{"compound": "amorphous In-Ga-O with In:Ga = 1:2", "system": "In atom (bonded to 5 O at 2.07 to 2.27 Å), defect-free, quenched sample 7", "method": "r2SCAN", "remark": "such values missed their lab check, which had only other elements; a learned potential made the glass", "¹¹⁵In quadrupole coupling C_Q (eQV_zz/h) [MHz]": 302, "electric-field-gradient (EFG) asymmetry η": 0.28}
{"compound": "amorphous In-Ga-O with In:Ga = 3:1", "system": "Ga atom (with a share of the trapped electrons; neighbours O at 1.84, 1.85 and 2.01 Å; nearest metal In at 2.68 Å; 1.64 Å from the defect) at an O vacancy (charge 0; the missing O was bonded to 2 In and 1 Ga; nearest metals In at 1.6 Å, Ga at 1.6 Å, In at 2.3 Å, In at 3.2 Å and Ga at 3.5 Å)", "method": "LAK on r²SCAN geometries", "remark": "such values missed their lab check; a learned potential made the glass", "C_Q (e²qQ/h) of ⁷¹Ga [MHz]": 29.5, "electric-field-gradient (EFG) asymmetry η": 0.32}
{"compound": "BH3* decomposition to BH2* and H* on the (110) face of molybdenum carrying 2.3 acetylacetonate groups per square nanometer", "system": "1.75 nm² cell, acac: acetylacetonate", "method": "harmonic transition-state theory on RPBE//rev-vdW-DF2", "remark": "the layer has a lower arrangement that the search missed; the barrier may be too high, as the path starts above the reactants' lowest state; any barrier to entering the layer is left out", "log10 of the unblocked reaction probability per gas-surface encounter at 300 °C (no blocking by the layer)": 0.0}
{"compound": "tetragonal Ti2N", "space_group": "P42/mnm", "system": "hafnium substitutional on titanium, rich limits set by the pure elements or spontaneous vacancies, ignoring other compounds", "method": "r2SCAN", "remark": "not checked against measurements", "solution energy of Hf under Ti-rich conditions, relative to bulk Hf [eV]": 0.48, "solution energy of Hf under N-rich conditions, relative to bulk Hf [eV]": -1.73}
{"compound": "Y3Al5O12 garnet", "system": "nickel substitutional on yttrium", "method": "HSE06", "nearest-neighbor Ni-O distance (charge state +2) [angstrom]": 1.88, "off-center distance of the Ni dopant, charge state +2 [angstrom]": 0.72, "nearest-neighbor Ni-O distance (charge state +1) [angstrom]": 1.88, "off-center distance of the Ni dopant, charge state +1 [angstrom]": 0.74, "nearest-neighbor Ni-O distance (charge state 0) [angstrom]": 2.05, "off-center distance of the Ni dopant, charge state 0 [angstrom]": 0.46}
{"compound": "HfO2(-111) (monoclinic, fluorinated, F coverage 18.3 nm⁻²)", "system": "surface Hf atom (bonded to 3 O and 4 F, and to F of the adsorbate; 2.1 Å below the adsorbate-free surface's top heavy atom) beside intact adsorbed ClF3, coverage 0.76 per nm²", "method": "PBEsol ΔSCF on r²SCAN+rVV10 geometries", "remark": "its lab check passed, but had no case like this; the surface is metastable, as it has a lower form; partly dissociated, with a bond stretched by over 18%; a bond of the surface opens; less sure for a transition metal in a compound", "Hf 4f7/2 core-level shift with respect to the substrate line [eV]": 0.96}
{"compound": "Ru at the coherent interface of Ir(111) with Ru(0001)", "system": "one solute atom per 0.77 nm², matched at 1:1 surface cells, rotated by 0°, Ru strained by 0.5% and 0.5%", "method": "RPBE", "remark": "not checked against measurements; an idealized interface, with no sites tried inside the Ru", "E_seg,min (from a bulk Ir substitutional site, negative if bound) [eV]": 0.05}
{"compound": "near-interfacial V_N (O added) in Si3N4/Si(001)", "system": "0.3 Å into the amorphous Si3N4 from interface 1", "method": "HSE06", "remark": "one site in one model; one charge is only metastable; the defect moves or rebonds away from this site; includes a wider rearrangement of the stack; its depth differs with its charge; this method missed its lab check", "ε(+1/0) − E_VBM, Si [eV]": 1.73}
{"compound": "α-Al2O3(0001) (hydroxylated, bridging OH: 15.3 nm⁻²)", "system": "band of the O-H stretch of hydrogen-bonded OH bonded to Hf (one mode per cell) at the reacting site after the step O-H* + O-Hf(OH)3* → (O)2Hf(OH)2* + H2O (earlier: HfCl4 binds at O-H and loses Cl as HCl, then H2O replaces the grafted group's Cl with OH, releasing HCl (three times)), 1.4 nm² cell", "method": "rev-vdW-DF2", "remark": "such values missed their lab check in r2SCAN+rVV10; the product may have lower forms", "harmonic vibrational frequency [cm⁻¹]": 3597}
{"compound": "amorphous In-Ga oxide (In:Ga = 1:5)", "system": "O atom (bonded to 2 In and 2 Ga; 3.37 Å from the defect) at an O vacancy with one H 3.2 Å away (charge -1; as H on metal; the missing O was bonded to 3 Ga; the metals nearest to the vacant site are Ga at 1.6 Å, In at 1.8 Å, Ga at 2.1 Å, Ga at 3.1 Å and Ga at 3.4 Å)", "method": "HSE06 on r²SCAN geometries", "remark": "such values missed their lab check; a learned potential made the glass; metals trap two of the electrons, and in HSE06 such forms are almost never as stable as charge +1", "¹⁷O quadrupolar coupling constant C_Q [MHz]": 1.93}
{"compound": "zinc-blende GaAs", "system": "boron–vacancy complex (B_Ga–V_As), net spin 0 μB at charge +3 and 1 μB at charge +2", "method": "r2SCAN", "remark": "one charge is never the lowest (negative U); such values missed their lab check", "structural relaxation energy of the q = +3 state from the atomic positions of the q = +2 state [eV]": 0.43, "Huang–Rhys factor for lattice relaxation after the charge-state change +2 → +3, evaluated in charge state +3": 35, "effective phonon energy ħΩ in charge state +3, along the +3/+2 configuration coordinate [meV]": 12, "structural relaxation energy of the q = +2 state from the atomic positions of the q = +3 state [eV]": 0.20, "Huang–Rhys factor for lattice relaxation after the charge-state change +3 → +2, evaluated in charge state +2": 19, "effective phonon energy ħΩ in charge state +2, along the +3/+2 configuration coordinate [meV]": 10}
{"compound": "HfZrO4", "space_group": "Pc", "system": "interstitial N, net spin 0 μB at charge +3 and 1 μB at charge +2, in a metastable form at charge +2", "method": "HSE06 + one-dimensional multiphonon theory", "remark": "the carrier changes its orbital on the way; one vibration describes it poorly; from an extrapolated curve; near or past the s-wave limit, so it only shows fast capture; such values missed their lab check badly, and real capture can be far faster", "direct MPE electron capture cross section at 300 K (initial charge +3) [cm²]": 8.2e-13, "direct MPE electron capture cross section at 150 K (initial charge +3) [cm²]": 1.1e-12, "direct MPE electron capture cross section at 450 K (initial charge +3) [cm²]": 7e-13, "electron capture coefficient Cn at 300 K by direct multiphonon capture, initial charge state +3 [cm³/s]": 7.1e-06, "activation energy of the electron capture cross-section near 300 K, charge state +3 [eV]": -0.01}
{"compound": "bare (001) surface of monoclinic ZrO2", "system": "O atom (in ClMoO2; bonded to Mo, and to Zr of the surface; O-Mo 1.77 Å, O-surface Zr 2.20 Å) of reacted MoO2Cl2 (split into ClMoO2 (on O and Zr) and Cl (on Zr)), coverage 0.93 per nm²", "method": "r²SCAN ΔSCF on r²SCAN+rVV10 geometries", "remark": "not checked against measurements; the surface is metastable, as it has a lower form; other products may be lower", "chemical shift ΔEb of the oxygen 1s binding energy relative to oxygen bonded to molybdenum in MoO2Cl2 vapour [eV]": -2.22, "initial-state contribution to the O 1s core-level shift relative to O bonded to Mo in gas-phase MoO2Cl2 [eV]": -0.58, "screening contribution to the O 1s binding energy shift with respect to O bound to Mo in gaseous MoO2Cl2 [eV]": -1.64}
{"compound": "amorphous indium gallium zinc oxide with an atomic ratio of In:Ga:Zn = 2:1:3", "system": "O atom (bonded to 1 In and 3 Zn; 2.68 Å from the defect) at interstitial H (charge -1; as a hydroxyl; nearest metals Zn at 2.3 Å, Zn at 2.4 Å, Zn at 2.5 Å, Zn at 2.6 Å and In at 2.8 Å)", "method": "r2SCAN", "remark": "not checked against measurements; a learned potential made the glass; metals trap two of the electrons, and in HSE06 such forms are almost never as stable as charge +1; includes a lasting rearrangement of the glass; without the cell's charged background, about 0.2 eV higher per unit of positive charge; with the core hole its sign may differ", "initial-state chemical shift of the O 1s binding energy from its mean in the defect-free film [eV]": 0.07, "initial-state contribution to the O 1s binding energy shift, referenced to the same atom with no defect present [eV]": -0.43}
{"compound": "Rh(NH2)2F4 + NH3 → Rh(NH2)3F3 + HF protolysis transition state in the gas phase", "system": "doublet path", "method": "ωB97X-D3(BJ)", "remark": "spin-contaminated", "d(Rh–F) of the breaking bond [angstrom]": 2.30, "Mayer bond order of the breaking Rh–F bond": 0.40, "d(H–N) of the breaking bond [angstrom]": 1.23, "Mayer bond order of the breaking H–N bond": 0.51, "incipient Rh–N bond distance [angstrom]": 2.01, "Mayer bond order of the forming Rh-N bond": 0.82}
{"compound": "low-cristobalite SiO2(101) carrying 4.9 single (Q³) SiOH groups per 100 Å²", "system": "reaction O-SiH2Me* + O → O-SiH2(CH2)* + OH (hydrogen abstraction by a radical; following O-H* + SiH3Me → O-SiH2Me* + H2; the grafted Si is bonded to one O of the surface), 1.63 nm² cell", "method": "r²SCAN+rVV10", "highest occupied level of the slab relative to the vacuum level before the reaction [eV]": -7.92, "pre-reaction slab LUMO (vs. vacuum) [eV]": -1.47, "post-reaction HOMO level of the slab relative to E_vac (any gaseous by-product removed) [eV]": -6.52, "E_LUMO of the reacted slab vs. vacuum (any gas-phase product removed) [eV]": -3.44}